ordered Ge₁.₅Si₁.₅N₄ [R3̄m, No. 166] / DFT-PBEsol / ΔEf: -0.70 eV/atom
ordered Si₀.₅Sn₀.₅ [I4̄m2, No. 119] / DFT-PBEsol / ΔEf: 0.27 eV/atom
PbSnSSe [R3m, No. 160] / DFT-PBE / ΔEf: -0.48 eV/atom
tetragonal FeTe [P4/nmm, No. 129] / MACE-MPA-0 (machine-learned potential) (remark: doubtful: it includes the strain energy of another functional's geometry) / ΔEf: -0.06 eV/atom